First-principles data

At the PBE+SOC level, Re2AgGa in #123 shows a calculated electronic band gap of 0.00 eV. According to PBE, Zn2PI in #166 has a calculated electronic band gap of 0.00 eV. At the HSE06@PBE level, tetragonal CsAuCl3 perovskite in #139 shows a calculated electronic band gap of 1.36 eV. At the r2SCAN level, Ti2NbGe6 in #21 (-1% isotropic strain within the (010) plane) shows a calculated electronic band gap of 0.00 eV. According to PBEsol, Co2SiGe in #123 (under uniaxial strain of -1% in the [110] direction) has a calculated electronic band gap of 0.00 eV. According to LDA, lead titanate (PbTiO3) in #38 (at the lattice parameters of PbZrO3) has a calculated electronic band gap of 2.42 eV. At the WC level, Ag2PdO2 in #71 (external pressure of 2 GPa) shows a calculated electronic band gap of 0.00 eV. According to PBE+SOC, Na2ClBr in #166 has a calculated electronic band gap of 4.01 eV. According to PBEsol, BiRuO3 in #161 (+2% biaxial strain in (11-20), no Poisson relaxation) has a calculated electronic band gap of 0.00 eV. According to WC, ScTiH4 in R-3m has a calculated electronic band gap of 0.00 eV. At the WC level, NaAuBr2 in #166 shows a calculated electronic band gap of 0.84 eV. At the revPBE level, TaRu2IrO8 in Imm2 (at 10 GPa) shows a calculated electronic band gap of 0.00 eV.